Simulation summary

compound & space group & system & theory & remark & result & experiment \\
\hline
monoclinic W3S4Te2 & Cm & - & TASK & - & calculated widest gap near the Fermi level 1.150 eV; calculated gap between filled and empty levels 1.150 eV & - \\
triclinic Ga2Al2P3As & P1 & neutral Ga-on-P antisite (GaP) (site 6 of 6), 32-atom cell & HSE06 hybrid DFT & doubtful: the moment doesn't fit the electron count, so bands are partly filled on this k-mesh & calculated widest gap near the Fermi level 0.757 eV; calculated gap between filled and empty levels 0.000 eV; net spin moment of the cell 1 μB; largest spin moment on one atom 0.190 μB & - \\
monoclinic Zn8BS9 & Cm & middle pair & GGA-PBEsol & - & calculated widest gap near the Fermi level 2.186 eV; calculated gap between filled and empty levels 0.000 eV & - \\
monoclinic Zn3SSe2 & Cm & neutral Se vacancy defect (VSe) (site 4 of 4), 36-atom cell & DD-r2SCANH & - & calculated widest gap near the Fermi level 3.238 eV; calculated gap between filled and empty levels 3.238 eV & - \\
cubic ZrV2O7 & Pa-3 & W incorporated on the vanadium sublattice (W_{V}), 1 in 8 & HSE06 hybrid DFT & - & calculated widest gap near the Fermi level 3.142 eV; largest spin moment on one atom 0.445 μB & undoped ZrV2O7 (Pa-3): optical gap = 2.05 eV (ceramic, 298 K, UV-vis absorption) \\
Co2TeO3Cl2 & - & sheet & HISS & - & calculated widest gap near the Fermi level 3.888 eV; calculated gap between filled and empty levels 3.888 eV; largest spin moment on one atom 2.674 μB & - \\
rhombohedral MgGa2Te4 & R-3m & - & HSE06+D3(BJ) & - & calculated widest gap near the Fermi level 0.668 eV; calculated gap between filled and empty levels 0.668 eV & - \\
tetragonal ordered Cd0.25Hg0.75Se & I-42m & Bi incorporated on the Se sublattice (BiSe), 1 in 16 & r2SCAN0 & doubtful & calculated widest gap near the Fermi level 0.348 eV; calculated gap between filled and empty levels 0.348 eV; net spin moment of the cell 1 μB; largest spin moment on one atom 0.506 μB & - \\